Calculated properties

the gas-phase ligand exchange ScCp2Cl + AlCl3 → ScCpCl2 + AlCpCl2 was studied in PBE0-D3(BJ)//ωB97X-D3(BJ) (remark: not checked against measurements), where its reaction enthalpy at 298 K equals 45.0 kJ/mol. the gas-phase protolysis Hf(N(CH3)2)3Cp + HI → Hf(N(CH3)2)2CpI + HN(CH3)2 was studied in r2SCAN-D4//ωB97X-D3(BJ) (remark: the same calculation in ωB97M-V missed its lab check on transition metals' reaction enthalpies), where its reaction enthalpy at 298 K equals -107.3 kJ/mol.